First-principles data

crystal & space group & case & functional & result \\
\hline
CsAlO2 & I-42d & on the lattice of RbAlO2 & M06-SX & calculated electronic band gap 7.40 eV \\
ordered Hf$_{0.75}$Ti$_{0.25}$P & P3m1 & - & r²SCAN+rVV10 & electronic density of states near the Fermi level (within about 0.2 eV) 0.283 states/eV per atom \\